Calculated properties

the aqueous oxidation of the Si-Si bond of Si(OH)3-Si(OH)3 (a cluster model of silicon) by H2O2, 3 further explicit waters, etchant at 1 mol/L, multistep oxidation; ωB97M-V/SMD//B3LYP-D4 (remark: this method missed its lab check); ΔG‡ component at 25 °C from the electronic energy in vacuum: -47.0 kJ/mol; implicit solvation contribution to the free energy barrier at 25 °C: 68.8 kJ/mol; vibrational zero-point term in the activation Gibbs energy at T = 25 °C: 6.2 kJ/mol; thermal enthalpy contribution to the Gibbs free energy of activation at 25 °C: -5.4 kJ/mol; entropy term (-TΔS) of the free energy barrier at 25 °C: 65.4 kJ/mol
2H-AlN, lithium–vacancy defect pair (Li_Al–Va_N), charge -2, spin 1/2, about Cs symmetry, nucleus: Al with 3 N at 1.92 to 1.96 Å, 2.99 Å from the atom with the most spin, mean of 2 alike; DD-PBE0 on HSE06 geometries; Voronoi spin population of the atom: 0.154 electrons
alpha-Al2O3 (R-3c), interstitial Ni, net spin 0 μB at charge 0 and 1 μB at charge -1; HISS + one-dimensional multiphonon theory with HSE06 coupling (remark: one charge is never the lowest (negative U); from an extrapolated curve; such values missed their lab check badly, and real capture can be far faster); electron capture cross section by direct multiphonon emission at 300 K for the defect in charge state 0: 2.7e-17 cm²
zinc blende GaAs, arsenic–carbon defect pair (As_Ga–C_As), charge +1, C3v symmetry, local vibrational mode: the 2nd highest of 2, mainly a stretch of As-C; r2SCAN; KE(defect C)/KE(mode): 0.94; normalized kinetic energy distribution (KED) weight in the mode for a neighboring As atom 2.02 Å away from the defect's C: 0.03; tilt of the defect C atom's oscillation direction away from ⟨111⟩: 0 degrees
Si DB backed by three C atoms near the 4H-SiC(0001)/Al2O3 interface, 0.8 Å into the 4H-SiC from interface 1, the Si face, (0001), of 4H-SiC against Al2O3, total charge 0, reaction: Si• + HCl → Si-Cl + H; RPBE (remark: one path at one site in one model; a doubtful saddle; no saddle lies above both ends; the path dips below its end; not checked against measurements); barrier height for the reverse reaction: 0.60 eV
Al(N(CH3)2)3(ads) + CuI(ads) → Al(N(CH3)2)3I(ads) + Cu(ads) on θ-CuAl2(101) with mixed Al/Cu termination; rev-vdW-DF2 (remark: this method missed its lab check; the path may rise further; only an estimate, as no saddle converged); activation barrier with respect to the separately adsorbed reactants: 1.20 eV
product complex of the gas-phase protolysis Cu(dmap)2 + HCOOH → Cu(HCOO)(dmap) + Hdmap, doublet; Hdmap: 1-dimethylamino-2-propanol, dmap: 1-dimethylamino-2-propoxide; ωB97X-D3(BJ); r_Cu–N (bond cleaved in the reaction): 2.10 Å; Cu-N Mayer bond order (bond broken by the reaction): 0.57; r_H–O (bond cleaved in the reaction): 1.66 Å; H-O Mayer bond order (bond broken by the reaction): 0.16; d(Cu–O) for the bond formed by the reaction: 1.98 Å; Mayer bond index of the Cu-O bond that the reaction creates: 0.55
monoclinic (P21/c) ZrO2 with Y on 3.12% and Gd on 3.12% of cation sites and compensating vacancies on 1.56% of O sites, stress-free, one quasi-random Zr30YGdO63 cell; HSE06 on r2SCAN+rVV10 geometries (remark: not checked against measurements; 4f levels left out); highest occupied state relative to that of the ferroelectric Pca2_1 phase (anion alignment): 0.01 eV; CBM position referenced to the CBM of the polar Pca21 phase, using anion alignment: 0.36 eV